Computed values

r2SCAN+rVV10 gives C17H10N4O5 (space group C2/c) a m_e* of 4.80 m_0.